Calculated properties

Crystal & Symmetry & System & Theory & Remark & Result \\
\hline
Mo5Si3 & I4/mcm & Si on Mo's site paired with one Mo vacancy & RPBE & the same calculation in r2SCAN missed its lab check on diffusion in compounds & E$_{f}$,eff (300 °C, stoichiometric composition) 2.80 eV \\
process e⁻ + Rh(NH$_{2}$) → Rh⁻ + NH$_{2}$ (DEA, gas phase) & - & - & CCSD(T)//ωB97X-D3(BJ) & not checked against measurements; an atom's spin-orbit lowering may be too small & thermodynamic threshold energy at 0 K 1.41 eV \\
cyclo[C(C(CH$_{2}$)(CH$_{3}$))CHCHC(CH$_{3}$)CHCH]* on Ru(10$\bar{1}$5) & - & - & rev-vdW-DF2 & - & ΔZPE of adsorption -0.04 eV; net charge of the adsorbed species by Bader analysis -0.40 e; ΔWF on adsorption, 1.69 nm² per adsorbate -0.64 eV; highest harmonic wavenumber of the adsorbate 3090 1/cm \\
the aqueous equilibrium [WF6(H2O)] + F⁻ ⇌ [WF7]⁻ + H2O & - & - & r2SCAN-D4/SMD//B3LYP-D4 with no outer waters & the same calculation in ωB97M-V/SMD missed its lab check; the method's mean absolute error on like measurements is 8.8 log units & log10 of the association constant at 25 °C 25.6 \\
gas-phase EI fragmentation pathway CHBrI + e⁻ → CBrI + H⁺ + 2e⁻ & - & - & CCSD(T)//ωB97X-D3(BJ) & not checked against measurements & thermodynamic threshold energy at 0 K 17.34 eV \\
gas-phase reaction Ga(OMe)3 + HF → GaF(OMe)2 + MeOH & - & - & PBE0-D3(BJ) & not checked against measurements & ΔH$_{rxn}$ at 298 K -27.8 kJ/mol; reaction entropy change at 298 K, 1 bar 17 J/(mol K) \\
the gas-phase dissociative ionization e⁻ + Nb(NtBu)Br3 → NbBr3 + NtBu⁺ (rearranged) + 2 e⁻ & - & - & PBE0-D3(BJ)//ωB97X-D3(BJ) & not checked against measurements; the double hybrid and the other functionals disagree & thermodynamic threshold energy at 0 K 11.43 eV \\
zinc solute at the Σ11[1$\bar{1}$0](113) symmetrical tilt grain boundary in face-centered cubic rhodium & - & most open Rh substitutional site, solute coverage 1/0.84 nm⁻² & r2SCAN & this method missed its lab check & segregation energy relative to a substitutional site in bulk Rh (negative = favorable segregation) -0.10 eV \\
the reaction MoOCl4* → MoCl4* + O* on Mo(110) precovered with 10.7 O per nm² & - & 1.12 nm² cell & r2SCAN+rVV10//rev-vdW-DF2 & the same calculation in rev-vdW-DF2 missed its lab check on clean surfaces' barriers; the layer has a lower arrangement that the search missed; the barrier may be far too high, as the path may not begin at the reactant's lowest pose; the layer rearranges into a higher form than its reference, and a lower one may exist & E$_{TS}$ relative to the gas-phase reactant -2.71 eV; TS energy shift, covered minus clean surface, gas-referenced 3.90 eV \\
the gas-phase reaction CoHCl → Co + HCl & - & - & CCSD(T)//PBE0-D3(BJ) & not checked against measurements; a large T1 diagnostic & single-step barrier height in enthalpy at 298 K 226.4 kJ/mol \\
ZB indium monoarsenide & - & beryllium substituting for indium, charge state -1 & PBEsol (partly with r2SCAN force constants) + T-matrix & not checked against measurements; the defect's scattering is probably a little low; a weak resonance can come from the cell's size; the host's gap nearly or wholly closes in this functional & frequency of resonant phonon scattering 2.4 THz \\
bare Cu(100) & - & etch step CH3F(g) → CH3 (on 2 Cu) + F (on 2 Cu) (CH3F breaking its C-F bond), 1.01 nm² cell & transition-state theory on RPBE//r2SCAN+rVV10 & not checked against measurements & base-10 logarithm of the forward rate per unoccupied site in s⁻¹, from the gas at 1 Torr, 25 °C -20.4; base-10 logarithm of the forward rate per unoccupied site in s⁻¹, from the gas at 1 Torr, 250 °C -10.0; base-10 logarithm of the forward rate per unoccupied site in s⁻¹, from the gas at 1 Torr, 600 °C -4.1 \\